r²SCAN gives a C dangling bond (backed by three Si) near the interface of SiO2 on the polar faces of 4H-SiC (0.8 Å into the 4H-SiC from interface 2, the C face, (000-1), of 4H-SiC against SiO2, total charge +1, reaction: among the atoms of C-H + H on an anion, a step that breaks O-H and forms C-H) (remark: one path at one site in one model; a more direct path may be much lower; the same calculation in HSE06 missed its lab check) an ETS relative to neutral dangling bond + H2(g) + hole at 4H-SiC VBM of -0.97 eV.